DFT results

1. Al5NP4 (R3m): DFT-HSE06 calculated smallest direct gap 1.375 eV, hole mass (harmonic mean over directions) 0.401 m_e
2. Br6IrLiRb2 (P-3m1, trigonal), +2.4% biaxial strain parallel to (11-20): RS-DDH calculated smallest direct gap 4.393 eV
3. Ti4ZnInC2 (P-6m2): PET-OMAD-S (machine-learned potential) elastic constant C44 63.48 GPa, Poisson's ratio (Hill average) 0.246, longitudinal speed of sound in a polycrystal 6.241 km/s, transverse speed of sound in a polycrystal 3.620 km/s, elastic Debye temperature 496.4 K
4. Ga4InMgO8 (F-43m, cubic): WC formation energy -1.92 eV/atom
5. AuInZr (F-43m, cubic): SCAN formation energy -0.83 eV/atom
6. Al3As4In3Sb2 (P3m1, trigonal), -2% biaxial strain parallel to (11-20): DFT-PBEsol energy relative to the unstrained cell 7.836 meV/atom, mean in-plane stress, positive in tension -2.300 GPa
7. Ag5Hf (P-62m, hexagonal): PET-OMAD-S (machine-learned potential) lowest optical phonon at the zone centre (negative if imaginary) 67.72 cm⁻¹
8. F3FrK2 (P-3m1, trigonal), +2.4% strain along the [0001] axis, no transverse cell relaxation: DFT-r2SCAN lowest optical phonon at the zone centre (negative if imaginary) 49.52 cm⁻¹, mean electronic relative permittivity 2.156, long-wavelength refractive index (mean over directions) 1.468, birefringence (extraordinary less ordinary index) -0.030
9. Pt2Pd2Zn (Immm): PET-OMat-S (machine-learned potential) formation energy -0.25 eV/atom
10. As2HgK2Na2 (R-3m, rhombohedral): mBEEF formation energy -0.52 eV/atom
11. Bi3O4Se2Y (Amm2, orthorhombic), +0.5% biaxial strain parallel to (001): DFT-r2SCAN energy relative to the unstrained cell 0.671 meV/atom, mean in-plane stress, positive in tension 1.112 GPa
12. As4BeMgSi2 (I-4, tetragonal): DFT-r2SCAN lattice constant a 5.577 Å, lattice constant c 10.88 Å, density 3.819 g/cm³, mean distance to the nearest neighbour 2.355 Å
13. TiN2O6F2 (P-3): MS1 (remark: doubtful) hole mass (harmonic mean over directions) 2.265 m_e
14. Ti2Ni2Si (Immm): PET-OMat-S (machine-learned potential) shear modulus (Hill average) 63.02 GPa, Young's modulus (Hill average) 167.5 GPa, Poisson's ratio (Hill average) 0.329, longitudinal speed of sound in a polycrystal 6.472 km/s, transverse speed of sound in a polycrystal 3.270 km/s, elastic Debye temperature 457.3 K
15. AsBaCo2Sb (I4mm, tetragonal): DFT (LDA) density of states within about 0.2 eV of the Fermi level 0.916 states/eV per atom
16. LaAuZn2Ge (I4mm): PET-OMat-S (machine-learned potential) lowest optical phonon at the zone centre (negative if imaginary) 60.91 cm⁻¹